Simulation summary

cubic germanium telluride (100) on hexagonal molybdenum ditelluride (0001) by r2SCAN+rVV10 => work of separation 0.377 J/m², shortest distance across 3.79 Å, interface dipole -0.0125 eV
Pb(111) on TaC(110) (rock salt structure) by r2SCAN+rVV10 => work of separation 2.22 J/m², work of adhesion (at most twice the metal's surface energy) 0.931 J/m², contact angle 0 degrees, spacing 2.26 Å
trigonal lanthanum oxyselenide (01-11) on cubic barium stannate (100) by r2SCAN+rVV10 => work of separation 1.69 J/m², shortest distance across 2.10 Å, interface dipole -0.460 eV
trigonal zirconium ditelluride (0001) on cubic TiW(111) [bcc (111)] by r2SCAN+rVV10 => work of separation 1.98 J/m², shortest distance across 2.79 Å, contact potential 1.49 eV